DFT results

At the r²SCAN level, I4/mmm Pt2Si(112) with one adsorbed N atom per cell (137 Å² surface cell) (remark: not checked against measurements) shows a fraction of reflected electrons with conserved in-plane wavevector of 0.58 and an electron interband reflection coefficient of 0.38.
At the ωB97M-V//PBE0-D3(BJ) level, the gas-phase reaction Rh(MeCp)(CO)2 + H2 → RhH(CO)2 + MeCpH (remark: not checked against measurements) shows a ΔH(298 K) of reaction of 169.6 kJ/mol, a ΔG_rxn at 298 K and 1 bar of 147 kJ/mol, a ΔG_rxn at 500 K and 1 bar of 131 kJ/mol and a ΔG_rxn at 700 K and 1 bar of 116 kJ/mol.
At the HISS level, niobium replacing hafnium in m-hafnium dioxide (net spin 0 μB at charge +1 and 1 μB at charge 0) (remark: the host also self-traps holes; such barriers missed their lab check, and real ones can be far lower) shows a non-radiative hole-capture barrier by Marcus theory, starting from charge state 0 of 2.40 eV.
According to HSE06 at r2SCAN's lattice, a complex of a missing oxygen atom and a hydrogen interstitial defect in corundum (aluminium oxide) (charge -3, C1 symmetry) has a length of the shortest H–Al bond at the defect center of 1.583 Å.
According to r2SCAN-D4//PBE0-D3(BJ), the gas-phase reaction Ru(CO)4(PMe3) → Ru(CO)4 + PMe3 (remark: this method missed its lab check) has a bond dissociation energy at 298 K (as an enthalpy) of 199.6 kJ/mol.
According to rev-vdW-DF2//r2SCAN+rVV10, (1,3-cyclohexadiene)(p-cymene)ruthenium adsorbed on a full inhibitor layer of bis(dimethylamino)dimethylsilane (bound by SiMe2(NMe2)2 → SiC6H17N2* + ½ H2; 1.9 per nm²), less one molecule per cell, on clean ruthenium (0001) surface (1.57 nm² cell) (remark: not checked against measurements; it binds more strongly between the inhibitors) has a ΔE_ads for the molecularly adsorbed state (negative = stable) of -1.21 eV.
According to HISS + transition-state theory with r2SCAN prefactors, interstitial H in amorphous In-Zn oxide (In:Zn = 5:1) (174-atom sample no. 1) (remark: a learned potential made the glass; the activation energy is too high, to judge by measurements) has an activation energy Ea for diffusion of the defect with charge +1 between 100 and 400 °C of 1.23 eV and a lg(D0 / cm² s⁻¹), charge state +1, Arrhenius fit over 100–400 °C of -1.5.
According to transition-state theory on r2SCAN+rVV10, the reaction MoO2Cl2 → MoO2Cl2* (between the inhibitors) at a full inhibitor layer of pyridine (bound by pyridine → C5H4N* + ½ H2; 4.7 per nm²) on bare W(110) (1.48 nm² cell, gas at 10 Pa) (remark: not checked against measurements; from a constrained structure, not a true saddle; the adsorbed precursor is ionized, so this holds only at about one per cell; the inhibitors move aside, over an unknown barrier; the top may be a constrained point on the way into the layer; with estimated vibrations) has a base-10 logarithm of the Arrhenius A factor for reaction from the adsorbed precursor state in s⁻¹ at 400 °C of 12.0 and a log10 of the rate constant from the adsorbed state in s⁻¹ at 400 °C of 9.8.
At the r²SCAN level, a Ga atom (neighbours O at 1.85, 1.85 and 1.90 Å; H at 1.60 Å; nearest metal Zn at 3.05 Å; 1.6 Å from the defect) at an O vacancy holding one H (charge +1; as H on metal; the missing O was bonded to 1 Ga and 2 Zn; nearest metals Ga at 1.7 Å, Zn at 2.2 Å, Zn at 2.3 Å, Ga at 3.2 Å and Ga at 3.4 Å) in InGaZnO4 in the amorphous state (remark: such values missed their lab check; a learned potential made the glass) shows a quadrupole interaction constant C_Q of the ⁷¹Ga nucleus of -12.7 MHz and an asymmetry parameter of the nuclear quadrupole interaction of 0.58.
According to PBE0-D3(BJ)//ωB97X-D3(BJ), gaseous SiF(NMe2) (name: (dimethylamido)fluorosilicon) (remark: not checked against measurements) has a vertical ionization energy of 9.19 eV and an adiabatic IE of 8.75 eV.
At the r2SCAN+rVV10 level, the reaction Zr(NMe2)4 → C8H23N4Zr* + H* (by C-H scission, with the H going to the surface's N; Zr(NMe2)4 = tetrakis(dimethylamido)zirconium) on bare (100) face of TiN (1.16 nm² cell) (remark: this method missed its lab check on barriers) shows an activation barrier relative to the adsorbed state of 1.33 eV and a TS energy relative to separated reactants of -1.86 eV.
At the r²SCAN level, a freestanding nanowire (growth direction [110], diameter 2.04 nm) of elemental silver [Fm-3m] (55 atoms per repeat) shows a Fermi-level DOS per atom of 0.270 states/(eV atom).
At the HSE level, lanthanum replacing zirconium in ordered Hf0.5Zr0.5O2 [Pc] (polar orthorhombic phase, Hf and Zr in alternate (001) planes, charge +1, spin 1, about C1 symmetry, nucleus: Hf with 7 O at 2.02 to 2.27 Å, 7.73 Å from the atom with the most spin) (remark: a lower, rearranged state exists; the defect's images may have set the spin's place; the isotropic part lacks core polarization) shows an isotropic hyperfine coupling constant of ¹⁷⁷Hf of 7.89 MHz and a ¹⁷⁷Hf anisotropic hyperfine parameter b (A∥ = a + 2b) of 2.50 MHz.
According to RPBE-D3//r2SCAN+rVV10, SiMe3(NMe2) adsorbed on GaN(0001), with OH on three in four of the top Ga atoms and H2O on the rest (coverage 0.95 per nm², reacted: SiC5H16N (with H from the surface, unbound)) (remark: not checked against measurements; the slab has an unscreened polarization field; the surface is metastable, as it has a lower form; other products may be lower) has an energy of reactive adsorption from the gas phase, negative for exothermic adsorption of -0.83 eV.
According to HSE, interstitial H near the interface of SiO2 on Si(001) (model 3) (5.6 Å into the amorphous SiO2 from interface 1, bonded to 1 O at charge +1, bonded to 1 Si at charge -1) (remark: one site in one model; its depth differs with its charge; this method missed its lab check; includes rebonding) has a mass-weighted distortion ΔQ (+1/-1) of 8.0 amu^½ Å.
According to rev-vdW-DF2, the surface reaction NH3(ad) → NH2(ad) + H(ad) on ethylbenzene-modified Mo(110) (1.1 molecules nm⁻²) (1.75 nm² cell, PhEt: ethylbenzene) (remark: not checked against measurements) has a reaction energy relative to isolated adsorbed species, without coadsorbate interactions of -0.87 eV.
According to B3LYP-D4/C-PCM, the second intermediate in the aqueous cleavage of the Si-N bond of Si(NH2)(OH)2-NHSiH3 (a cluster model of silicon nitride) by HF with H3O⁺ (3 further explicit waters, etchant at 1 mol/L, its parts already together, associative path; at this point: adduct) has a distance between the central Si and the leaving N of 1.945 Å, a new-bond length d(Si–F) of 1.637 Å and a bond angle between the newly attached and departing groups of 88 °.
According to transition-state theory on optB88-vdW//r2SCAN+rVV10, the reaction RuCp2 → C10H9Ru* + H* (by C-H scission; RuCp2 = bis(cyclopentadienyl)ruthenium) at a full inhibitor layer of 3-hexyne (bound by hexyne → C6H9* + ½ H2; 2.7 per nm²), less one molecule per cell, on clean copper (111) surface (1.48 nm² cell, gas at 10 Pa) (remark: not checked against measurements; an unconfirmed saddle; assumes that the H is carried off; the inhibitors move aside, over an unknown barrier; with estimated vibrations) has a log10(r_net / s⁻¹) per site at 150 °C, competing reactions neglected of -5.3, a log10(r_net / s⁻¹) per site at 250 °C, competing reactions neglected of -4.2 and a log10(r_net / s⁻¹) per site at 350 °C, competing reactions neglected of -3.5.
According to optB88-vdW//rev-vdW-DF2, C2H2 on B/Ir(111) at an B precoverage of 23.3 atoms/nm² (1.03 nm² cell) (remark: the same calculation in rev-vdW-DF2 missed its lab check on clean surfaces; the surface itself rearranges; the layer rearranges into a higher form than its reference, and a lower one may exist; the search may have missed a lower arrangement of the layer) has an energy of adsorption (negative = exothermic) of -3.89 eV and a change in E_ads with respect to the pristine surface (positive = less strongly bound) of -1.00 eV.
At the scalar-relativistic CCSD(T) level, a two-atom system of uncharged Li and Cl in free space (lowest electronic state found, relative to the separate atoms) (remark: not checked against measurements; less sure, as one determinant describes the pair poorly) shows a pair interaction energy at an interatomic distance of 0.05 Å of 10454.7 eV, a pair interaction energy at an interatomic distance of 0.07 Å of 6681.1 eV and a pair interaction energy at an interatomic distance of 0.1 Å of 3984.3 eV.
At the ωB97M-V//r2SCAN+rVV10 level, the reaction La* + 3 Cl* + THF(g) → La vacancy + LaCl3(THF)(g) at a top La atom (originally bonded to 8 Cl) on LaCl3 (10-10) surface (1.96 nm² cell) (remark: not checked against measurements) shows an overall reaction energy, normalised to the number of atoms removed of 4.04 eV.
According to r2SCAN+rVV10, the etch step (*Ge)2(*GeH)SiF + HF(g) + H2O(g) → (*Ge)2SiF2 + *GeH2 + H2O(g) (HF breaking the Si-Ge dimer bond, with H2O as the proton's relay; Ge in place of three of the site's Si neighbours) on dimer-reconstructed Si(100)-(2×1) surface with each dimer atom capped by one H (1.18 nm² cell) (remark: the saddle covers only a later part of the step) has a ΔZPE of activation from the adsorbed state of -0.04 eV and a ZPE(TS) − ZPE(separated reactants) of 0.13 eV.
At the HSE06-D3(BJ)//r2SCAN+rVV10 level, the reaction Si* + F* + HBr(g) → SiBr* + HF(g) at a top Si atom (originally bonded to 3 O and 1 F) on α-cristobalite SiO2(101), θ(F) = 4.9 nm⁻² (1.63 nm² cell) (remark: not checked against measurements) shows a reaction energy ΔE for taking up the ligand of 0.45 eV.
At the ωB97M-V//ωB97X-D3(BJ) level, gaseous Fe(CO)(NO)⁺ (cation of: carbonyl(nitrosyl)iron) (remark: a ground state's spin is unsure; spin-contaminated) shows a lowest-energy spin multiplicity of 3.
According to ωB97X-D3(BJ), gaseous CHCl2I⁺ (doublet, cation of: dichloroiodomethane) has an internuclear separation R(C–H) of 1.086 Å, a shortest C–Cl bond length (central atom to ligand) of 1.702 Å, a center-to-ligand d_max(C–Cl) of 1.758 Å, an internuclear separation R(C–I) of 2.159 Å, an angle subtended at C by two Cl atoms of 116 ° and a smallest Cl–C–H bond angle of 111 °.
At the r²SCAN level, charge-compensated Ca-doped tetragonal ZrO2 (P42/nmc) with Ca on 3.12% of cation sites and vacancies on 1.56% of O sites (clamped to the polar phase's (001) plane at -3% biaxial strain, in its own lowest orientation, one quasi-random Zr31CaO63 cell) (remark: not checked against measurements) shows an ε∞ (mean) of 5.01.
At the r²SCAN level, F_i defect in amorphous In-Ga-Zn oxide, cation ratio In:Ga:Zn = 5:1:6 (Fermi level at the conduction band minimum, against ½F2) (remark: a learned potential made the glass; not checked against measurements) shows a SD of E_form over sites (charge state -1) of 0.26 eV.
At the r2SCAN + Boltzmann transport with a constant relaxation time level, BaGa2H2 [P-3m1] (r2SCAN structure) (remark: this method missed its lab check on Hall coefficients for a constant mean free path; its Fermi surface is small, so slight doping could change this greatly; the mean Hall coefficient's sign depends on the scattering that is assumed) shows a weak-field ordinary Hall coefficient at 295 K with the magnetic field along the a axis of -78.2 ×10⁻¹⁰ m³/C, a low-field ordinary Hall coefficient RH at 295 K for B ∥ c of 476 ×10⁻¹⁰ m³/C and an ordinary ⟨RH⟩ (295 K, B → 0, orientation average) of 107 ×10⁻¹⁰ m³/C.
At the ωB97M-V//ωB97X-D3(BJ) level, the gas-phase dissociative electron attachment e⁻ + FeH2(CO)2 → FeH(CO)2 + H⁻ (remark: not checked against measurements; a ground state's spin is unsure) shows a thermochemical threshold Eth(0 K) of 1.73 eV.
According to r2SCAN+rVV10, vacancy-compensated Ga-doped Pca2₁ ZrO2, Ga on 6.25% of cation sites and vacancies on 1.56% of O sites ((001) film at +2% biaxial strain, one quasi-random Zr30Ga2O63 cell, single domain, axis 1 the long one and 3 along the polarization as counted from fluorite) (remark: not checked against measurements) has a stiffness coefficient C11 of 232 GPa, a stiffness coefficient C22 of 349 GPa, a stiffness coefficient C33 of 355 GPa, a stiffness coefficient C23 of 117 GPa, a stiffness coefficient C13 of 78 GPa and a stiffness coefficient C12 of 70 GPa.
According to PBE0-D3(BJ)//ωB97X-D3(BJ), the gas-phase dissociative ionization e⁻ + ZrH2Cl → ZrHCl + H⁺ + 2 e⁻ (remark: not checked against measurements; a structure keeps a stray imaginary mode) has a thermochemical threshold Eth(0 K) of 16.61 eV.
According to rev-vdW-DF2, Si-terminated tetragonal MoSi2(112) with Ag substituted for one first-layer Si atom has a Δz of Ag from the topmost clean-surface atoms (positive outward) of 0.48 Å, an Ag off-centering distance of 0.53 Å, an Ag–Si NN distance of 2.67 Å, an Ag–Mo NN distance of 2.84 Å, a net charge on silver (Bader partitioning) of -0.08 e and a maximum atomic displacement d_max in the host of 0.25 Å.